{"formula": "Cl diffusion along the coincidence interface of Ir(111) with N-terminated wurtzite AlN(000-1)", "case": "matched at 4:3 surface cells, rotated by 30°, AlN strained by 1% and 1%", "xc": "PBEsol", "remark": "the same calculation in r2SCAN missed its lab check; an idealized interface", "activation energy for migration of the Cl interstitial or interstitialcy along [1̄01] [eV]": 1.50, "activation energy for migration of the Cl interstitial or interstitialcy along [12̄1] [eV]": 1.50}